Calculated properties

Pd12In3Sb (P4/mmm), neutral Sb-on-In antisite (site 1 of 2), 32-atom cell by r2SCAN+SOC → density of states within about 0.4 eV of the Fermi level 0.518 states/eV per atom
BaSiSe3 (C2/m), (001) surface, 16.0 Å film by HSE06 → surface energy 0.11 J/m²
V2AlC MAX phase, sulfur-on-carbon substitution, substitution level 1/8 by HSE06 → substitution energy 1.66 eV
SnPS3 (R-3), sheet, 1 layer by r2SCAN → electron affinity 4.04 eV
MgPdGa (Pnma), (100) surface, 11.6 Å film by PBEsol → calculated band gap 0.00 eV
tetragonal ZnAl2Te4 (P-42m, tetragonal) by r2SCAN → lattice constant a 5.945 Å, lattice constant c 6.099 Å
hexagonal Sc5Si3 (P63/mcm, hexagonal), niobium-on-scandium substitution (8-fold site), substitution level 1/30 by SOGGA → density of states within about 0.4 eV of the Fermi level 0.720 states/eV per atom
Rb2TiBr4I2 (C2/m), (010) surface, 11.2 Å film by N12-SX → electron affinity 4.21 eV
wolframite InTaO4, platinum-on-tantalum substitution, 12.5% Pt doping by r2SCAN → net spin moment of the cell 1 μB, largest spin moment on one atom 0.326 μB
MgHg4SeTe4 (Imm2), (010) surface, 9.1 Å film by r2SCAN (remark: doubtful: the cells may differ in a second way, such as a distortion that only some of them made, so their differences needn't come from the stated change) → calculated band gap 0.89 eV
trigonal Cr3N (P312, trigonal), neutral missing chromium atom, N-rich environment, 24 atoms per supercell by r2SCAN → formation energy 1.25 eV
Mo2GaC MAX phase (P63/mmc) by r2SCAN+SOC → density of states within about 0.4 eV of the Fermi level 0.551 states/eV per atom
NiAs-type IrSn (P63/mmc) by HSE12s → density of states within about 0.4 eV of the Fermi level 0.291 states/eV per atom
tetragonal Sr2TiRuO6 (P4/mmm, tetragonal) by PBEsol+DMFT → largest lasting moment of a d shell in the paramagnet 1.111 μB, largest instantaneous moment of a d shell 1.809 μB, mass enhancement of the quasiparticles 2.506
orthorhombic RuCoNi (Pmm2, orthorhombic) by MACE-MPA-0 (machine-learned potential) → volume 12.1 Å³ per atom
tetragonal YbZn11 (I41/amd, tetragonal), neutral ytterbium-on-zinc antisite defect (site 2 of 3), Yb-rich environment, 24 atoms per supercell by HSE06 (remark: doubtful: it includes the strain energy of another functional's geometry) → formation energy 2.81 eV
monoclinic Pd2Au5Ag2 (C2/m, monoclinic) by PET-OMAD-S (machine-learned potential) (remark: without LO-TO splitting) → highest zone-center phonon frequency 171 cm⁻¹
triclinic Sc4Ta2BC3 (P1, triclinic) by MS-B86bl → density of states within about 0.4 eV of the Fermi level 0.431 states/eV per atom
RbMgBO3 (P213), neutral Mg vacancy, 24-atom cell by LAK → net spin moment of the cell 2 μB, largest spin moment on one atom 0.337 μB
Zr2NbPt9 (P4/mmm), Zn substituting for Pt (site 2 of 4), 1 in 18 by PBEsol (remark: doubtful: the average over energy may be far from the value at the Fermi level itself, and can even change the other way) → density of states within about 0.4 eV of the Fermi level 0.797 states/eV per atom
monoclinic YGaI4 (C2/m, monoclinic), freestanding sheet, number of layers: 1 by HSE06 (remark: doubtful) → mean electron effective mass 0.65 electron masses
orthorhombic CaSnO3 (Pnma, orthorhombic), bismuth-on-tin substitution, substitution level 1/8 by LDA → net spin moment of the cell 0.927 μB, largest spin moment on one atom 0.161 μB
monoclinic MnCoNiSe3 (P21/m, monoclinic), freestanding sheet, 2 layers thick by r2SCAN+rVV10 (remark: doubtful) → net magnetic moment 0.74 μB per atom
monoclinic Na6CdGe2 (C2/m, monoclinic), (010) slab, 10.4 Å slab by PET-OMat-S (machine-learned potential) → surface energy 0.36 J/m²
Ge5As (C2/m) by PBEsol+D3(BJ) (remark: doubtful: it includes the strain energy of another functional's geometry) → formation energy 0.10 eV per atom
monoclinic Hf2Zr2Co2In5 (P2/m, monoclinic), neutral missing zirconium atom, 33 atoms per supercell, pure elements as reference by PBEsol → formation energy 2.58 eV
orthorhombic NiCo2Ge2 (Pmma, orthorhombic), arsenic-on-germanium substitution (9-fold site), substitution level 1/12 by HSEsol → density of states within about 0.4 eV of the Fermi level 0.377 states/eV per atom
NbZn2Ga (P4/mmm), neutral Nb-on-Ga antisite, 32-atom cell by r2SCAN → mean outward shift of the defect site's first shell of neighbours 0.001 Å, largest shift of a host atom 0.043 Å
tetragonal Sc4CSn2 (I4/mmm, tetragonal) by PET-MAD-S 1.6 (machine-learned potential) → bulk modulus 78 GPa
TaRh (Pmma), (100) surface, 20.4 Å film by r2SCAN → mean distance to the nearest neighbour 2.698 Å, distance between the film's outermost nuclei 18.36 Å, shortest distance between two atoms 2.625 Å
tetragonal Ga5P4Sb (I-4, tetragonal), (100) slab, 4.4 Å slab by PBEsol → surface energy 1.14 J/m²
In6P2As3Sb (Pmm2), neutral In vacancy (site 4 of 4), 24-atom cell, from the pure elements by PET-OMAD-S (machine-learned potential) → formation energy 2.37 eV